DFT results

With r²SCAN+rVV10, we obtain for SrInAlO4 [P212121] a V/N of 13.0 A^3/atom.